Calculated properties

1. bare Cu(111) slab, reaction Ru(PhEt)(Et-chd) → Ru(PhEt)* + Et-chd* (Ru(PhEt)(Et-chd) = (1-ethyl-1,4-cyclohexadiene)(ethylbenzene)ruthenium) at a full inhibitor layer of acetic acid (bound by AcOH → C2H3O2* + ½ H2; 6.7 per nm²), cell footprint 1.48 nm²: r2SCAN+rVV10 (remark: not checked against measurements; a surface atom is drawn up, over an unknown barrier; from a constrained structure, not a true saddle) apparent activation energy relative to the separated reactants 2.54 eV, E$_a$ from the adsorbed state 3.14 eV, change in transition-state energy on inhibition, inhibited minus uninhibited, most favourable site on each surface 2.81 eV
2. amorphous HfO$_2$ with 6.7 OH per 100 Å² of surface, reaction [C3H7O]* + Hf(NMe2)4 → NMe2* + [C3H7O]Hf(NMe2)3 (Hf(NMe2)4 = tetrakis(dimethylamido)hafnium) at a full inhibitor layer of isopropanol (bound by iPrOH + OH* → C3H7O* + H2O; 5.0 per nm²), less one molecule per cell,, cell footprint 1.19 nm²: r2SCAN+rVV10 (remark: not checked against measurements; an unconfirmed saddle; one patch of a glass that a learned potential made) apparent activation energy relative to the separated reactants 2.06 eV, E$_a$ from the adsorbed state 2.79 eV
3. bare W(110) slab, reaction [C4H9S]* + MoCl5 → Cl* + [C4H9S]MoCl4 at a full inhibitor layer of butanethiol (bound by BuSH → C4H9S* + ½ H2; 6.1 per nm²), less one molecule per cell,, cell footprint 1.48 nm²: optB88-vdW//r2SCAN+rVV10 (remark: not checked against measurements; from a constrained structure, not a true saddle; the reference layer relaxed to a lower form; the top may be a constrained point on the way into the layer) apparent activation energy relative to the separated reactants -0.94 eV
4. bare Ru(0001) slab, reaction Ir(acac)3 → Ir(acac)2* + acac* (Ir(acac)3 = tris(acetylacetonato)iridium), cell footprint 1.57 nm²: RPBE//r2SCAN+rVV10 (remark: r2SCAN+rVV10 missed its lab check on barriers) apparent activation energy relative to the separated reactants 2.51 eV
5. bare TiN(100), reaction [C5H7N2]* + Ru(tmm)(CO)3 → [C5H7N2]Ru(tmm)(CO)2* + CO (Ru(tmm)(CO)3 = tricarbonyl(trimethylenemethane)ruthenium) at a full inhibitor layer of 1,3-dimethylimidazol-2-ylidene (bound by IMe → C5H7N2* + ½ H2; 3.4 per nm²), less one molecule per cell,, 1.78 nm² cell: optB88-vdW//r2SCAN+rVV10 (remark: not checked against measurements; from a constrained structure, not a true saddle) apparent activation energy relative to the separated reactants 2.88 eV, E$_a$ from the adsorbed state 3.77 eV
6. SiOCH model surface of methylated a-SiO$_2$ (2.8 Si-CH$_3$/nm², 1.4 OH/nm²), reaction O-H* + SiH(NMe2)3 → O-SiH(NMe2)2* + HNMe2 (SiH(NMe2)3 = tris(dimethylamino)silane) at a full inhibitor layer of (dimethylamino)trimethylsilane (bound by SiMe3(NMe2) + H* → SiC3H9* + C2H7N; 0.7 per nm²), cell footprint 1.45 nm²: optB88-vdW//r2SCAN+rVV10 (remark: not checked against measurements; one patch of a glass that a learned potential made; the slab may have a lower form) apparent activation energy relative to the separated reactants 1.04 eV, E$_a$ from the adsorbed state 2.07 eV, change in transition-state energy on inhibition, inhibited minus uninhibited, most favourable site on each surface 1.64 eV, reaction energy from the separated reactants to the adsorbed products -0.82 eV, overall reaction energy, separated reactants to separated products -0.50 eV
7. O-precovered Mo(110) (θ = 0.5 ML, threefold hollows, 2×1 structure), reaction HfCp(NMe2)3 → C11H22HfN3* + H* (by C-H scission, on the surface's metal atoms; HfCp(NMe2)3 = (cyclopentadienyl)tris(dimethylamido)hafnium), cell footprint 1.12 nm²: r2SCAN+rVV10 (remark: this method missed its lab check on barriers; a lower path may exist; other bonds change too) apparent activation energy relative to the separated reactants -1.21 eV